| Crystal | Symmetry | experiment | Method | Result |
|---|---|---|---|---|
| MgWF6 | R-3 | - | r2SCAN+U and HSE06 | optical permittivity ε_opt 2.16; ionic contribution to the dielectric constant 2.85; optical index n 1.47; birefringence Δn 0.008; sub-gap reflectivity R 0.036; electronic polarizability volume 7.11 Å³ per formula unit |
| zirconium tin oxide ZrSn2O6 | P-31m | - | HSE06 hybrid DFT | optical permittivity ε_opt 4.10; optical index n 2.02; birefringence Δn 0.062; sub-gap reflectivity R 0.115; electronic polarizability volume 13.3 Å³ per formula unit |
| SrP2O6 | P2_1/c | SrP2O6 (amorphous): refractive index = 1.5614 (at 546 nm, metaphosphate glass) | r2SCAN meta-GGA | optical permittivity ε_opt 2.45; ionic contribution to the dielectric constant 3.94; optical index n 1.57; birefringence Δn 0.012; sub-gap reflectivity R 0.049; electronic polarizability volume 9.95 Å³ per formula unit |
| silver zinc fluoride AgZnF5 | P-1 | - | r2SCAN meta-GGA | optical permittivity ε_opt 5.92; ionic contribution to the dielectric constant 3.80; optical index n 2.43; birefringence Δn 0.898; sub-gap reflectivity R 0.174; electronic polarizability volume 14.1 Å³ per formula unit |
| barium titanium selenide Ba2TiSe4 | P2_1/m | - | r2SCAN and r2SCAN+rVV10 | optical permittivity ε_opt 5.59; ionic contribution to the dielectric constant 6.79; optical index n 2.37; birefringence Δn 0.096; sub-gap reflectivity R 0.165; electronic polarizability volume 31.3 Å³ per formula unit |
| zinc manganese gallium selenide ZnMnGa4Se8 | P-4 | - | HSE06 hybrid DFT | optical permittivity ε_opt 6.40; optical index n 2.53; birefringence Δn 0.028; sub-gap reflectivity R 0.188; electronic polarizability volume 51.9 Å³ per formula unit |
| barium iron niobium oxide Ba2FeNbO6 | Fm-3m | - | HSE06 hybrid DFT | optical permittivity ε_opt 5.06; optical index n 2.25; birefringence Δn 0.000; sub-gap reflectivity R 0.148; electronic polarizability volume 18.4 Å³ per formula unit |
| SnGeSiO6 | P312 | - | r2SCAN meta-GGA | optical permittivity ε_opt 3.84; ionic contribution to the dielectric constant 7.67; optical index n 1.96; birefringence Δn 0.033; sub-gap reflectivity R 0.105; electronic polarizability volume 10.0 Å³ per formula unit |